{"compound": "TiCuSi", "space_group": "I4/mmm", "method": "r2SCAN meta-GGA", "enthalpy of formation [eV atom⁻¹]": -0.56}
{"compound": "ScTi5N3", "space_group": "C2/m", "system": "(100) surface plane", "method": "DFT (PBEsol)", "specific surface energy [J m-2]": 1.74}